Computed values

Formula, Space group, Case, Method, Remark, Result
Al₅Ni₄Ti (110), "P4/mmm, tetragonal", 8.0 Å slab, HSE06, doubtful: it includes the strain energy of another functional's geometry, specific surface energy 1.80 J/m²
Fe₂Mg, "P6₃/mmc, hexagonal", -, r2SCAN+rVV10, -, ΔE_f 0.17 eV per atom
Bi₂Cu₂CaO₄Se₂, "I4/mmm, tetragonal", "neutral Bi on the Cu site (Bi_{Cu}), 33-atom cell, chemical potentials of the pure elements", PET-OMat-S (machine-learned potential), doubtful: it includes the strain energy of another functional's geometry, formation enthalpy 1.33 eV
Mo₁₀Ta, "C2/m, monoclinic", "neutral Mo vacancy (V_{Mo}) (site 4 of 5), 33-atom supercell, Ta-rich conditions", MACE-MPA-0 (machine-learned potential), -, formation enthalpy 3.10 eV